First-principles data

rev-vdW-DF2 predicts that SiHCl$_2$/Si-terminated NbSi$_2$(10$\bar{1}$2) with an F precoverage of 16.3 nm⁻² (supercell area of 1.53 nm²) (remark: the surface itself rearranges; the layer rearranges into a higher form than its reference, and a lower one may exist; an adsorbed state may be short-lived; the layer has a lower arrangement that the search missed; may include a further rebuilding of the surface) has a shortest bond from adsorbate Si to surface Si of 2.40 Å, a Cl–Si bond length in the adsorbate of 2.05 Å and a Si–H bond length in the adsorbate of 1.48 Å. rev-vdW-DF2 predicts that SiH$_3$SiH$_2$ on CO-covered, Si-terminated Mo$_3$Si(110) (CO coverage 3.0 nm⁻²) (supercell area of 1.35 nm²) (remark: an adsorbate has partly split) has a shortest bond from adsorbate Si to surface Si of 2.30 Å, a shortest Si–Mo bond length between adsorbate and surface of 2.50 Å, a shortest H–Mo bond length between adsorbate and surface of 1.83 Å, a length of the longest Si-H bond within the adsorbed species of 1.69 Å and a silicon–silicon bond length in the adsorbate of 2.72 Å. rev-vdW-DF2 predicts that SiH2Cl adsorbed on Si-terminated MnP-type RhSi(011) (axes b < a < c) precovered with 12.6 Si per nm² (1.58 nm² cell) (remark: the search may have missed a lower arrangement of the layer) has a shortest bond from adsorbate Si to surface Si of 2.35 Å, a Si–H bond length in the adsorbate of 1.49 Å and a Si–Cl bond length in the adsorbate of 2.09 Å.